Computed values

At the SOGGA level, PtRh3Al4 intermetallic (Im-3m) (remark: doubtful: the cell and its end members may not have kept one structure) shows a mixing energy relative to RhAl and PtAl in the Pm-3m structure of 17.14 meV atom⁻¹.